Calculated properties

Q: What does DD-r2SCANH give for a substitutional S impurity at the P site (S_P) (next to 1 Al and 3 In) in trigonal InAl3P2As2 (P3m1) (1 out of 18) (remark: doubtful)?
A: The net spin moment of the cell is 1 μB.

Task: estimate the DFT-LDA result for the neutral As vacancy (V_As) (site 3 of 3) in rhombohedral Al7P2As3Sb2 (R3m) (supercell of 56 atoms) (remark: doubtful: the moment doesn't fit the electron count, so bands are partly filled on this k-mesh).
Answer: net spin moment of the cell 0.549 μB and largest spin moment on one atom 0.111 μB

Q: What does GAM give for zinc incorporated on the boron sublattice in monoclinic B2 Li3 O6 Sc1 (P21/c) (on 1 of 8 sublattice sites)?
A: The net spin moment of the cell is 1 μB and the largest spin moment on one atom is 0.374 μB.

Task: estimate the r2SCAN meta-GGA result for Ag substituting for Cd in CdGeN2 (I-42d) (6.25% Ag).
Answer: net spin moment of the cell 1 μB and largest spin moment on one atom 0.271 μB

Task: estimate the r2SCAN meta-GGA result for a substitutional Be impurity at the Cu site (Be_Cu) (5-fold site) in α-copper(II) orthovanadate (P-1) (1 out of 6) (remark: doubtful).
Answer: net spin moment of the cell 5 μB

Task: estimate the HSE06 hybrid DFT result for N substituting for O (next to 2 Cu and 2 Mg) in MgCu2O4 (Imma) (12.5% N).
Answer: net spin moment of the cell 5.031 μB and largest spin moment on one atom 1.002 μB

Task: estimate the r2SCAN meta-GGA result for a substitutional As impurity at the S site (As_S) (next to 1 Hg and 3 Zn) in trigonal Cd2HgZn3S6 (P3m1) (1 out of 18) (remark: doubtful: the moment doesn't fit the electron count, so bands are partly filled on this k-mesh).
Answer: net spin moment of the cell 0.556 μB and largest spin moment on one atom 0.122 μB

Task: estimate the DFT (PBEsol) result for a substitutional Gd impurity at the Bi site (Gd_Bi) in hexagonal Bi2Si3O9 (P6_3/m) (1 out of 4).
Answer: net spin moment of the cell 7 μB and largest spin moment on one atom 6.843 μB